First-principles data

When Pt4PdNi3Ge8 (Cm) is calculated with SOGGA, the density of states N(E) averaged over approximately E_F ± 0.4 eV is 0.305 states/eV per atom.
We ran HSE06 on the Pb(Al) defect (next to 6 Al, 5 Pt and 2 Rh) in Al4Pt3Rh (R3, no. 146) (1 in 16) and found that its density of states N(E) averaged over approximately E_F ± 0.4 eV is 0.340 states/eV per atom.
When the V(Al) (q = 0) defect (9-fold site) in Al3Cu3Ir2 (P3m1, no. 156) (32-atom cell) is calculated with r2SCAN, the density of states N(E) averaged over approximately E_F ± 0.4 eV is 0.338 states/eV per atom.
We ran PBEsol on La4YSe5 (I4/mmm) and found that its density of states N(E) averaged over approximately E_F ± 0.4 eV is 0.574 states/eV per atom.
We ran rMS-RPBEl on Al3Co2 (P-3m1, no. 164) and found that its density of states N(E) averaged over approximately E_F ± 0.4 eV is 0.724 states/eV per atom.
We ran OFR2 on V5Ba5O14 (P-3m1, no. 164) and found that its density of states N(E) averaged over approximately E_F ± 0.4 eV is 0.299 states/eV per atom, its spin polarisation near the Fermi level is 79.28 % and its highest spin moment of any atom is 1.945 μ_B.
When Ga8As3Sb5 (Pm, no. 6) is calculated with GAM, the density of states N(E) averaged over approximately E_F ± 0.4 eV is 0.042 states/eV per atom.
We ran LDA on the Ti(Ga) (q = 0) defect in GaTi2 (I4/mmm, no. 139) (27-atom cell) and found that its density of states N(E) averaged over approximately E_F ± 0.4 eV is 1.063 states/eV per atom.
When the Rh(Sc) (q = 0) defect in Sn2In3RhSc3 (P31m, no. 157) (27-atom cell) is calculated with r2SCAN, the density of states N(E) averaged over approximately E_F ± 0.4 eV is 0.370 states/eV per atom.
When the Sc(Mg) (q = 0) defect in Cu4ScMg (F-43m, no. 216) (48-atom cell) is calculated with LDA, the density of states N(E) averaged over approximately E_F ± 0.4 eV is 0.573 states/eV per atom.
When Ag5Pd6Mg (C2/m, no. 12) is calculated with PBEsol, the density of states N(E) averaged over approximately E_F ± 0.4 eV is 0.486 states/eV per atom.
We ran PBEsol on the Zr(V) defect (site 1 of 2) in MoV5Si2 (P-4m2, no. 115) (1 in 20) and found that its density of states N(E) averaged over approximately E_F ± 0.4 eV is 1.076 states/eV per atom.
We ran r2SCAN+rVV10 on a neutral Te interstitial in W2TiMoTe8 (P-6m2) (36-atom cell) (remark: doubtful: the cells may differ in a second way, such as a distortion that only some of them made, so their differences needn't come from the stated change) and found that its density of states N(E) averaged over approximately E_F ± 0.4 eV is 0.216 states/eV per atom.
We ran r2SCAN+SOC on a neutral Ba vacancy in Ba2Pd4SnSb3 (P-4m2) (30-atom cell) and found that its density of states N(E) averaged over approximately E_F ± 0.4 eV is 0.518 states/eV per atom.
When the Ti(Ta) defect (next to 8 Mo and 6 Ta) in Mo5Ta3 (I4mm, no. 107) (1 in 12) is calculated with PBEsol, the density of states N(E) averaged over approximately E_F ± 0.4 eV is 0.561 states/eV per atom.
When the Fe(Nb) defect in NbCs2Br2I4 (I4/mmm, no. 139) (1 in 4) is calculated with HSE06, the density of states N(E) averaged over approximately E_F ± 0.4 eV is 0.166 states/eV per atom, the spin polarisation near the Fermi level is -22.99 %, the total spin moment m_s of the cell is 3.003 μ_B and the highest spin moment of any atom is 4.042 μ_B.